We ran DFT (r2SCAN) on CsScHgF6 [P312] (remark: doubtful) and found that its harmonic mean of the directional hole effective masses is 6.333 m₀.

When 3R-LaCuO2 (+3% biaxial strain in the (11-20) plane) is calculated with DFT (r2SCAN) (remark: doubtful), the harmonic mean of the directional hole effective masses is 2.322 m₀.